Simulation summary

cyclic fragment cyclo[CCCHCHCH] adsorbed on the θ-CuAl2(001) surface with Al termination by rev-vdW-DF2 (remark: the surface itself rearranges) => d(C_ads–Al_surf), shortest 1.94 Å, longest C–C bond in the adsorbed species 1.47 Å, intra-adsorbate C–H bond length 1.09 Å
cyclo[CCHCHCHCH] adsorbed on Al-terminated RuAl(100) by rev-vdW-DF2 => d(C_ads–Al_surf), shortest 2.02 Å, longest C–C bond in the adsorbed species 1.44 Å, longest carbon-hydrogen bond length in the adsorbate 1.10 Å